Calculated properties

formula, space group, system, method, result
CaLiSi2, "Pnma, No. 62", -, SG4, electronic DOS in a window of about ±0.4 eV centered on the Fermi energy 0.292 states/eV per atom
Cu4Ag3Pt, "Pmm2, No. 25", "Pd substituting for Cu (site 1 of 4), with 25% palladium", LAK, electronic DOS in a window of about ±0.4 eV centered on the Fermi energy 0.312 states/eV per atom
AlCa2O4, "I4/mmm, No. 139", "neutral native Ca interstitial, 35-atom supercell", HSE12s, electronic DOS in a window of about ±0.4 eV centered on the Fermi energy 0.477 states/eV per atom
Ni3Ta4, "Cmmm, No. 65", "neutral vacant Ta site (14-fold site), 28-atom supercell", HISS, electronic DOS in a window of about ±0.4 eV centered on the Fermi energy 0.616 states/eV per atom
Sc4AsTe3, "Cmmm, No. 65", "P substituting for As, 1 in every 4 substituted", DFT (LDA), electronic DOS in a window of about ±0.4 eV centered on the Fermi energy 0.597 states/eV per atom
TaSiC2, R3m, -, DFT-PBEsol, electronic DOS in a window of about ±0.4 eV centered on the Fermi energy 0.315 states/eV per atom
Pt8CaSrB2, "P-31m, No. 162", "neutral vacant Pt site (6-fold site), 36-atom supercell", DFT (r2SCAN), electronic DOS in a window of about ±0.4 eV centered on the Fermi energy 0.455 states/eV per atom
GaFeV3Se8, "R3m, No. 160", -, r2SCAN+rVV10, electronic DOS in a window of about ±0.4 eV centered on the Fermi energy 0.316 states/eV per atom; spin polarisation near the Fermi level 7.92 %; largest local magnetic moment (spin contribution) 2.237 μ_B
L10 VIr, P4/mmm, "Nb substituting for Ir, 1 in 16", r2SCAN+rVV10, electronic DOS in a window of about ±0.4 eV centered on the Fermi energy 0.863 states/eV per atom
ZnPt2IrSc4, "R-3m, No. 166", -, hybrid DFT (HSE06), electronic DOS in a window of about ±0.4 eV centered on the Fermi energy 0.374 states/eV per atom
Sn2ZrSc3N2, "P3m1, No. 156", "neutral vacant N site (next to 3 Sc and 3 Zr), 32-atom supercell", DFT-PBEsol, electronic DOS in a window of about ±0.4 eV centered on the Fermi energy 0.438 states/eV per atom
Co2NiSe4, "I41/amd, No. 141", -, N12, electronic DOS in a window of about ±0.4 eV centered on the Fermi energy 0.544 states/eV per atom